DFT results

crystal; space group; system; measured; method; remark; result
LaNiAl; C2/m; -; LaNiAl (phase not stated): Debye temperature 228 K (calorimetric, heat capacity); PBEsol; -; Debye temperature derived from elastic moduli 294.5 K
Nb6MoRh; Pmmm; -; -; PBEsol; -; volume per atom 16.7 A^3/atom
LuHgPb intermetallic; P63/mmc; -; -; HSE06; -; E_f -0.27 eV/atom
Ni2CoCuIn8 intermetallic; P422; in the unit cell of Ni2AgCuIn8; -; r²SCAN+rVV10; -; density of electronic states g(E) within roughly 0.4 eV on either side of the Fermi level 0.573 states/eV per atom
C5H6N2O4; P-1; -; -; HSE06+D3; -; calculated smallest direct gap 4.998 eV
alpha-Bi2Se3; -; -; band gap 0.27 eV (tetradymite, 298 K); LDA; -; calculated smallest direct gap 0.285 eV
In3PAs2; I-4m2; -; -; HSE06; -; E_f -0.35 eV/atom
K2FeSe2O6; R-3m; -; -; MACE-MPA-0 (machine-learned potential); -; "Voigt–Reuss–Hill shear modulus 15.83 GPa; polycrystalline Young's modulus (Hill) 42.93 GPa; C11 94.48 GPa; C12 51.15 GPa; C13 22.33 GPa; C33 77.57 GPa"
cobalt ruthenium antimonide (CoRu2Sb); Fm-3m; -; -; r²SCAN+SOC; -; net spin moment 0.57 μB per atom
CdGa4P4Se; R3m; -; -; PBEsol; -; E_f -0.39 eV/atom
K4Li2AlGaP4; I222; (001) biaxial strain, ε = +0.75%; -; MACE-MPA-0+D3(BJ) (machine-learned potential); -; "elastic strain energy 0.584 meV atom⁻¹; half-trace of the in-plane stress tensor (compression negative) 0.556 GPa"
calcium iron palladium germanide (CaFePdGe2); I-4m2; -; -; HSE06; not the ground state; net spin moment 0.64 μB per atom
minium (Pb3O4); -; (100) biaxial strain, ε = +2%; unstrained Pb3O4 (red lead, P42/mbc): band gap 2.14 eV; HSE06; -; calculated VBM–CBM gap 2.05 eV
Ta5Nb3Mn4In4 intermetallic; I4mm; under 2.5 GPa; -; SevenNet-0 (machine-learned potential); -; volume per atom 17.2 A^3/atom
CSe2; Pbcn; under 2 GPa; -; HSE06+D3; -; volume per atom 25.9 A^3/atom
AgCu2Bi4 intermetallic; R-3m; -; -; MACE-MPA-0 (machine-learned potential); -; volume per atom 25.1 A^3/atom
VFeCoGa intermetallic; F-43m; +1.6% [001] uniaxial strain, lateral dimensions fixed; -; SevenNet-l3i5 (machine-learned potential); -; "elastic strain energy 2.118 meV atom⁻¹; axial stress under uniaxial loading (tensile positive) 3.536 GPa"
Ga3AlSe3S; P3m1; (0001) biaxial strain, ε = -0.75%; -; PET-MAD-S 1.6+D3(BJ) (machine-learned potential); -; volume per atom 23.4 A^3/atom
PbGa2 intermetallic; I4/mmm; -; -; LDA; doubtful; mean carrier speed at the Fermi energy 12.36 10⁵ m/s
AgZnIn2 intermetallic; R-3m; (0001) biaxial strain, ε = -1.2%; -; LDA; -; "density of electronic states g(E) within roughly 0.2 eV on either side of the Fermi level 0.310 states/eV per atom; mean carrier speed at the Fermi energy 9.645 10⁵ m/s"
V5MoRu4 intermetallic; P4/mmm; -; -; PBEsol; -; "C33 414.7 GPa; C44 104.8 GPa; Hill-averaged Poisson ratio 0.327; isotropic aggregate VP 6.583 km s⁻¹; isotropic aggregate VS 3.337 km s⁻¹; Debye temperature derived from elastic moduli 470.2 K"
MnC18N5H16O4; P-1; -; -; rev-vdW-DF2; doubtful; harmonic mean of the directional hole effective masses 1.333 m_e
C2H12F6N6Ti; C2/m; -; -; rVV10; -; frequency of the lowest Γ-point optical mode (negative values denote imaginary frequencies) 48.86 cm⁻¹
hafnium chromium aluminum nitride (Hf4CrAlN2); P-6m2; -; -; AM05; doubtful: it includes the strain energy of another functional's geometry; E_f -0.87 eV/atom
Mg4Sc6HfZr intermetallic; I4/mmm; -; -; rev-vdW-DF2; -; density of electronic states g(E) within roughly 0.4 eV on either side of the Fermi level 1.113 states/eV per atom
TaP; I41md; -; -; r2SCAN; -; volume per atom 15.8 A^3/atom
LuCo intermetallic; Pm-3m; -; -; r2SCAN; -; "volumetric mass density 11.10 g/cm3; mean NN distance 2.833 Å; length of lattice vector a 3.271 Å; shortest interatomic distance involving Co 2.833 Å"
gold tin antimonide (AuSnSb); F-43m; -; -; PBEsol; -; "Hill-averaged Poisson ratio 0.432; isotropic aggregate VP 3.151 km s⁻¹; isotropic aggregate VS 1.087 km s⁻¹; Debye temperature derived from elastic moduli 125.3 K"
HfTiNbSn; P4mm; -; -; r2SCAN; -; bulk modulus B 126 GPa
Co2GaGe; Fm-3m; on the lattice of Co2AlGe; -; HSE06; -; calculated VBM–CBM gap 0.00 eV
FeCu2 intermetallic; Fmmm; (001) biaxial strain, ε = -0.75%; -; r2SCAN; not the ground state; net spin moment 0.00 μB per atom
CoGaAl intermetallic; P42/mmc; +1% axial strain in the [001] direction; -; LDA (VWN); -; density of electronic states g(E) within roughly 0.2 eV on either side of the Fermi level 0.513 states/eV per atom